Computed values

We ran r2SCAN+rVV10 on the reaction O-H* + SiH(NMe2)3 → O-SiH(NMe2)2* + HNMe2 (first ligand exchange) on hydroxylated α-Al2O3(0001) surface (15.3 bridging OH nm⁻²) (1.37 nm² surface cell) and found that its transition-state interatomic distance of the H–N bond made in the reaction is 1.06 Å, its transition-state interatomic distance of the Si–O bond made in the reaction is 2.57 Å, its transition-state interatomic distance of the O–H bond broken in the reaction is 1.78 Å, its transition-state interatomic distance of the Si–N bond broken in the reaction is 1.87 Å and its lower bound on the imaginary frequency of the transition state is 98 cm^-1.
When the reaction benzotriazole → C6H4N3* + H* (by N-H scission, with the H going to the surface's N) on clean TiN(100) surface (1.16 nm² supercell) is calculated with r2SCAN+rVV10, the d_TS(H–N) of the bond formed in the reaction is 1.37 Å, the N–H separation at the saddle point for the bond that breaks is 1.27 Å and the lower bound on the imaginary frequency of the transition state is 1450 cm^-1.